DFT results

| Crystal | Case | Method | Remark | Harmonic O-H stretch wavenumber [cm-1] | O-H bond length [Å] | Bader charge of H [e] |
|---|---|---|---|---|---|---|
| interstitial H in amorphous In-Ga oxide (In:Ga = 1:5) | charge -1, as a hydroxyl whose O is bonded to Ga at 1.93 Å, In at 2.16 Å, with the next O 1.74 Å from H | r²SCAN | a learned potential made the glass; this method's wavenumbers just missed their lab check | 3413 | 0.979 | 0.62 |
| H interstitial in amorphous In-Zn-O (In:Zn = 1:1) | q = -1, hydroxyl with O–Zn = 2.02 Å and O–In = 2.19 Å, next O at 1.67 Å from H | r²SCAN | a learned potential made the glass; this method's wavenumbers just missed their lab check | 3095 | 0.993 | 0.60 |
| H_i defect in amorphous In-Ga-Zn oxide, cation ratio In:Ga:Zn = 3:1:1 | q = +1, H attached to an O that binds In at 2.12 Å and 2.31 Å, with the second-nearest O 1.87 Å from H | r²SCAN | a learned potential made the glass; this method's wavenumbers just missed their lab check | 3439 | 0.979 | 0.58 |
| interstitial H in amorphous Ga2O3 | charge +1, as a hydroxyl whose O is bonded to Ga at 1.89 Å, Ga at 1.98 Å, with the next O 1.74 Å from H | r²SCAN | a learned potential made the glass; this method's wavenumbers just missed their lab check | 3234 | 0.988 | 0.63 |
| H interstitial in amorphous In-Zn-O (In:Zn = 1:2) | charge +1 (hydroxyl), O–Zn bond length 2.02 Å, O–In 2.15 and 2.26 Å, H to next O 1.65 Å | r²SCAN | a learned potential made the glass; this method's wavenumbers just missed their lab check | 2959 | 1.003 | 0.61 |
| H interstitial in amorphous In-Ga-O (In:Ga = 1:1) | q = -1, H attached to an O that binds In at 2.31 Å and 2.35 Å, with the second-nearest O 2.47 Å from H | r²SCAN | a learned potential made the glass; this method's wavenumbers just missed their lab check | 3701 | 0.969 | 0.56 |
| interstitial H in amorphous In-Ga-Zn oxide (In:Ga:Zn = 1:1:2) | charge -1, as a hydroxyl whose O is bonded to Zn at 1.90 Å, Zn at 2.03 Å, Zn at 2.19 Å, with the next O 1.67 Å from H | r²SCAN | a learned potential made the glass; this method's wavenumbers just missed their lab check | 2992 | 1.001 | 0.62 |
| H interstitial in amorphous In-Ga-O (In:Ga = 3:1) | q = +1, H attached to an O that binds In at 2.19 Å and 2.21 Å, with the second-nearest O 2.05 Å from H | r²SCAN | a learned potential made the glass; this method's wavenumbers just missed their lab check | 3621 | 0.972 | 0.58 |
| interstitial H in amorphous In2O3 | charge +1, as a hydroxyl whose O is bonded to In at 2.16 Å, In at 2.33 Å, In at 2.34 Å, with the next O 2.32 Å from H | r²SCAN | a learned potential made the glass; this method's wavenumbers just missed their lab check | 3715 | 0.967 | 0.58 |
| interstitial H in amorphous InGaZnO4 of low density (5.24 g/cm³) | charge -1, as a hydroxyl whose O is bonded to Ga at 1.93 Å, In at 2.09 Å, In at 2.62 Å, with the next O 1.59 Å from H | r²SCAN | a learned potential made the glass; this method's wavenumbers just missed their lab check | 2794 | 1.012 | 0.64 |
| H_i defect in amorphous In-Ga-Zn oxide, cation ratio In:Ga:Zn = 5:1:6 | q = -1, hydroxyl site: O coordinated by Zn (1.98 Å), Zn (2.15 Å), In (2.16 Å), next O 1.76 Å away from H | r²SCAN | a learned potential made the glass; this method's wavenumbers just missed their lab check | 3417 | 0.979 | 0.59 |
| H_i defect in amorphous In-Ga-Zn oxide, cation ratio In:Ga:Zn = 1:3:2 | charge -1 (hydroxyl), O–Zn bond length 2.04 Å, O–In 2.16 and 2.29 Å, H to next O 1.43 Å | r²SCAN | a learned potential made the glass; this method's wavenumbers just missed their lab check | 2215 | 1.045 | 0.64 |